Calculated properties

Ca4GeBi [C2/c]; r²SCAN; mean atomic volume 32.4 Å³ per atom
LaMg2CrN4 [Pmn21]; r²SCAN; Curie temperature (Tc) 37 K; TMF 51 K; asymptotic Curie temperature 51 K; energy width of the spin-wave spectrum 57 meV; magnon stiffness constant D 103 meV Å²; A_exch 0.37 pJ/m